Simulation summary

formula  space group  method  mass per unit volume [g/cm3]  average nearest-neighbor distance ⟨d_NN⟩ [Å]  a [Å]  cell parameter along the b axis [Å]  unit-cell parameter c [Å]  mean distance between the rhodium site and the 11 closest atoms [Å]
ordered W₀.₅Mo₀.₅Rh  Pmm2  r2SCAN  13.86  2.702  2.738  4.415  4.813  2.738